Calculated properties

r²SCAN+rVV10 run on polar orthorhombic (Pca21) ZrO2, (001) thin film, -3% biaxial misfit strain, collective polarization reversal with the roles of the polar and spacer layers interchanged finished: volume per cation site (at the transition state) = 32.57 Å³, calculated band gap (at the transition state) = 4.63 eV
r²SCAN+rVV10 run on Sc/F co-doped HfO2 (antipolar o-phase, Pbca, 6.25% Sc on cation sites, 3.12% F on anion sites), unstressed, disorder represented by a single Hf30Sc2O62F2 quasirandom cell finished: volume per cation site = 32.89 Å³